crystal  space group  method  remark  result  expt.
AgIn2Sn  P-3m1  r²SCAN  -  plasma frequency 7.43 eV; root-mean-square Fermi velocity 11.3 ×10⁵ m/s; interconnect figure of merit ρλ 10.6 ×10⁻¹⁶ Ω m²; smallest principal plasma frequency 7.17 eV; largest intraband plasma frequency 7.94 eV; ρ × λ (best axis) 9.28 ×10⁻¹⁶ Ω m²  -
La3MgN3  P4/mmm  r²SCAN  -  ρ_calc 5.94 g/cm3  -
tetragonal SmPt3B  P4mm, tetragonal  r²SCAN  -  plasma frequency 3.90 eV; root-mean-square Fermi velocity 8.52 ×10⁵ m/s; interconnect figure of merit ρλ 28.2 ×10⁻¹⁶ Ω m²; smallest principal plasma frequency 3.80 eV; largest intraband plasma frequency 4.11 eV; ρ × λ (best axis) 24.7 ×10⁻¹⁶ Ω m²  -
orthorhombic RhBi  Pnma, orthorhombic  r²SCAN  -  computed band gap Eg 0.00 eV  RhBi (B8_1, P63/mmc): band gap = 0 eV (a metal, no gap)
triclinic Mn5Nb(PO4)6  P1, triclinic  r²SCAN+U  -  zz component of the Nb electric-field-gradient tensor in its principal axis system 5.43 ×10²¹ V/m²; niobium electric field gradient (EFG) asymmetry parameter 0.41; absolute value of the nuclear quadrupole coupling constant of niobium 42.0 MHz; highest ν_NQR(Nb) 6.90 MHz  -
monoclinic Y4SnPS2  P2/m, monoclinic  r²SCAN  -  rigidity modulus 49.6 GPa; modulus of elasticity in tension 123 GPa; transverse contraction ratio 0.24; ρ_calc 4.93 g/cm3; inverse volume compressibility 77.5 GPa; A^U 0.63  -
rhombohedral V2Co3Zn2  R-3m, rhombohedral  r²SCAN  metallic, and in good metals electrons carry most of the heat  bulk/shear modulus ratio 2.45; longitudinal sound velocity 5.73 km s⁻¹; transverse sound velocity 2.95 km s⁻¹; Debye velocity 3.30 km s⁻¹; Debye temperature TD 423 K; minimum lattice thermal conductivity 1.2 W m-1 K-1  -
cubic Ca3SnN  Pm-3m, cubic  r²SCAN  -  distance between the nearest calcium and nitrogen atoms 2.44 angstrom; distance between the nearest calcium and tin atoms 3.45 angstrom  -
SrAu6Si2  P4/mmm  r²SCAN  -  ε1 at 633 nm -7.2; imaginary dielectric function ε2(633 nm) 18  -
tetragonal HfRhPtGa  I-4m2, tetragonal  r²SCAN  -  4s orbital population per Ga atom (occupied states) 1.1; centre of gravity of the occupied Ga 4s states with respect to the Fermi energy -7.74 eV; 4p orbital population per Ga atom (occupied states) 2.4; centre of gravity of the occupied Ga 4p states with respect to the Fermi energy -4.14 eV  -
orthorhombic NiAgIn2  Imm2, orthorhombic  r²SCAN  -  bulk modulus B 81 GPa  -
rhombohedral BaRh(BO3)2  R-3, rhombohedral  r²SCAN  -  ab-plane effective electron mass 2.8 mₑ; me*[001] 3.0 mₑ  -